First-principles data

the reaction CH2CHCHCH2O* → CH2CHCHCHO* + H* on Ru(0001) | rev-vdW-DF2 (remark: not checked against measurements) | reaction energy with each species adsorbed separately: -0.45 eV
dissociation of adsorbed HBr into adsorbed Br and H on Mo(111) | optB88-vdW//rev-vdW-DF2 (remark: not checked against measurements) | reaction energy with each species adsorbed separately: -2.50 eV
amorphous SiO2 with 4.1 F per nm², reaction F* + aniline → NHPh* + HF, 1.45 nm² cell | rev-vdW-DF2//r2SCAN+rVV10 (remark: not checked against measurements; one patch of a glass that a learned potential made; the slab has a lower form) | reaction energy to the adsorbed products, relative to the separated reactants: 0.39 eV | reaction energy from the separated reactants to the separated products: 0.71 eV | reaction energy including product desorption, relative to the separated reactants, with the surface annealed: 0.59 eV | product desorption energy: 0.32 eV